Calculated properties

PBE+D3(BJ) predicts that ZrSiTe [P4/nmm, no. 129] (-3% uniaxial strain along [110], other dimensions held) has a mean distance to the nearest neighbour of 2.712 Å, a shortest distance from Si to its first shell of neighbours of 2.532 Å and a longest distance from Si to its first shell of neighbours of 2.777 Å.
DFT (r2SCAN) gives CaBe2Ge2-type Pd2SrSb2 (on the lattice of LaPd2Sb2) a mean distance to the nearest neighbour of 2.806 Å and a mean distance from the Sr site to its 18 nearest neighbours of 3.578 Å.
DFT (PBE) gives β-Si3N4 (+1.5% shear strain between [11-20] and [1-100]) a mean distance to the nearest neighbour of 1.744 Å, a shortest distance from Si to its first shell of neighbours of 1.740 Å and a longest distance from Si to its first shell of neighbours of 1.751 Å.
r2SCAN+rVV10 gives Sn2Ge2SSe3 [Pm] (+1.5% shear strain between [001] and [100]) a mean distance to the nearest neighbour of 2.582 Å, a shortest distance from Se to its first shell of neighbours of 2.525 Å and a longest distance from Se to its first shell of neighbours of 2.802 Å.